Calculated properties

At the DFT-PBEsol level, trigonal Na₂LiMnH₆ (space group P-3m1, #164) shows a shear modulus (Hill average) of 12.28 GPa, a Young's modulus (Hill average) of 30.14 GPa, an elastic constant C11 of 45.60 GPa, an elastic constant C12 of 10.50 GPa, an elastic constant C13 of -2.70 GPa and an elastic constant C33 of 64.89 GPa.
At the DFT (r2SCAN) level, tetragonal BST50 (BaSrTi₂O₆) (space group P4/mmm, #123) shows a density of 5.587 g/cm³, a mean distance to the nearest neighbour of 2.140 Å, a lattice constant a of 5.598 Å, a lattice constant c of 3.952 Å and a mean distance from the Ti site to its 6 nearest neighbours of 1.978 Å.
At the rigid-ion Morse (force field) level, post-perovskite magnesium metagermanate (space group Cmcm, #63) ((100) biaxial strain, ε = -1%) shows an energy relative to the unstrained cell of 2.511 meV/atom and a mean in-plane stress, positive in tension of -4.361 GPa.
According to DFT (LDA), orthorhombic vanadium monotelluride (VTe) (space group Cmcm, #63) has a magnetic moment of 0.0 μB per atom.
At the rVV10 level, alpha-oxygen ((100) biaxial strain, ε = -1.5%) shows a volume of 17 Å³ per atom.
At the DFT-PBEsol level, Ca3Ag2Ga (space group P4/mmm) (+2% biaxial strain in the (100) plane) shows a theoretical band gap of 0.0 eV.
At the DFT-PBEsol level, tetragonal VSn₄ (space group I-42m, #121) shows a volume of 24 Å³ per atom.
At the DFT (r2SCAN) level, perovskite lanthanum lutetium oxide ((100) biaxial strain, ε = -1.2%) shows a hole mass (harmonic mean over directions) of 1.143 m_e, an energy relative to the unstrained cell of 3.708 meV/atom and a mean in-plane stress, positive in tension of -3.047 GPa.
At the hybrid DFT (HSE06) level, trigonal RaAs₂O₆ (space group P-31m, #162) (remark: doubtful) shows a hole mass (harmonic mean over directions) of 1.794 m_e.
According to HSE12s, Al3N2P (space group Cmc21) has a theoretical band gap of 3.5 eV.
According to hybrid DFT (HSE06), hexagonal MoAu₅ (space group P-62m, #189) ((0001) biaxial strain, ε = +2%) has a theoretical band gap of 0.0 eV.
At the DD-RSH-CAM level, rhombohedral B₄P₃As (space group R3m, #160) shows a theoretical smallest direct gap of 3.733 eV.
According to vdW-DF-cx, Ba2Nb5O9 (space group P4/mmm) has a density of states within about 0.4 eV of the Fermi level of 0.209 states/eV per atom.
According to BEEF-vdW, RhTeBr (space group P3m1) has an elastic constant C33 of 12.34 GPa, an elastic constant C44 of 2.73 GPa and a Poisson's ratio (Hill average) of 0.280.
At the hybrid DFT (HSE06) level, orthorhombic LaIrAg (space group Imma, #74) shows a density of states within about 0.2 eV of the Fermi level of 0.310 states/eV per atom.
According to DFT-PBEsol, hexagonal barium sulfide (BaS) (space group P6₃/mmc, #194) has a theoretical smallest direct gap of 2.086 eV. In experiments on BaS (NaCl type, Fm-3m), the smallest direct gap is 3.94 eV (single crystal, 2 K, direct gap at X point).